DFT results

GGA-PBEsol predicts that O_i^0 in hexagonal Hf4GePN2 (P-6m2) (32-atom supercell, elemental reference states) has an E_f of -2.13 eV.
r²SCAN predicts that B_i^0 in orthorhombic ScNbB3 (Cmcm) (50-atom supercell, elemental reference states) has an E_f of 2.38 eV.
MACE-MPA-0 (machine-learned potential) gives Bi_La^0 in tetragonal LaBiO2Te (I4mm) (25-atom supercell, elemental reference states) an E_f of 5.26 eV.
PET-OMat-S (machine-learned potential) gives Zr_Rh^0 (site 3 of 3) in tetragonal La2ZrRh4Sb3 (P-4m2) (30-atom supercell, elemental reference states) an E_f of 3.07 eV.
r²SCAN predicts that Vac_In^0 in tetragonal In2GaP2As (I-4m2) (30-atom supercell, elemental reference states) has an E_f of 3.94 eV.
MACE-MPA-0 (machine-learned potential) predicts that Ag_Ge^0 in tetragonal AuAg2GeSe4 (I-4) (32-atom supercell, elemental reference states) has an E_f of 1.87 eV.
HSE predicts that Al_Ge^0 in orthorhombic Ni4AlGe (Pmc21) (24-atom supercell, elemental reference states) (remark: doubtful: it includes the strain energy of another functional's geometry) has an E_f of -0.44 eV.
r²SCAN predicts that Vac_C^0 (next to 2 Si) in monoclinic SnSi7C2 (Cm) (30-atom supercell, elemental reference states) has an E_f of 1.47 eV.
PET-OMAD-S (machine-learned potential) gives Vac_Mo^0 in rhombohedral Nb3W3Mo2 (R-3m) (32-atom supercell, elemental reference states) an E_f of 3.65 eV.
r²SCAN gives Vac_Si^0 (site 4 of 6) in monoclinic NbSi3C4 (Pm) (32-atom supercell, elemental reference states) an E_f of 4.00 eV.
r²SCAN gives Vac_Mg^0 in cubic MgZr3N (Pm-3m) (35-atom supercell, elemental reference states) an E_f of 2.91 eV.
r²SCAN gives Vac_Co^0 in hexagonal ZrCoC (P-62m) (27-atom supercell, elemental reference states) an E_f of 0.17 eV.
GGA-PBEsol gives Vac_F^0 (next to 1 Li) in tetragonal Li2CaHfF8 (I-4) (24-atom supercell, elemental reference states) an E_f of 6.49 eV.
GGA-PBEsol predicts that Vac_Si^0 in tetragonal SrRh2SiGe (I4mm) (25-atom supercell, elemental reference states) has an E_f of 3.42 eV.
GGA-PBEsol gives Vac_Co^0 (next to 4 Fe, 2 Ni and 6 Pt) in monoclinic Fe3Co2Pt3Ni4 (Pm) (24-atom supercell, elemental reference states) an E_f of 1.44 eV.
r²SCAN gives Vac_Al^0 (site 1 of 4) in trigonal InAl2P3 (P3m1) (48-atom supercell, elemental reference states) an E_f of 5.05 eV.
DFT-LDA predicts that Va_V^0 in orthorhombic TiVO4 (Pnc2) (24-atom supercell, elemental reference states) (remark: doubtful: it includes the strain energy of another functional's geometry) has an E_f of 7.08 eV.
GGA-PBEsol gives a neutral Li interstitial in SiGe (P-1) (32-atom cell, Si-rich) an E_f of 0.22 eV.
r²SCAN predicts that a neutral N interstitial in LaRuPd2Al4 (R-3m) (32-atom cell, from the pure elements) has an E_f of -1.59 eV.
HSE predicts that H_i^0 in monoclinic BaMg4In8 (C2/m) (26-atom supercell, elemental reference states) (remark: doubtful: it includes the strain energy of another functional's geometry) has an E_f of 0.32 eV.
GGA-PBEsol gives Vac_Cs^0 in monoclinic CsPdTe (C2/m) (36-atom supercell, elemental reference states) an E_f of 2.28 eV.
DFT-LDA predicts that Vac_Cl^0 in cubic K2SCl6 (Fm-3m) (36-atom supercell, elemental reference states) (remark: doubtful: it includes the strain energy of another functional's geometry) has an E_f of 1.68 eV.
MACE-MPA-0 (machine-learned potential) gives In_Ca^0 in tetragonal CaIn2Bi (P4/mmm) (32-atom supercell, elemental reference states) an E_f of 1.85 eV.
vdW-DF-cx gives a neutral Cu interstitial in Ag2HgSiSe2Te2 (C2) (32-atom cell, from the pure elements) (remark: doubtful: it includes the strain energy of another functional's geometry) an E_f of 0.82 eV.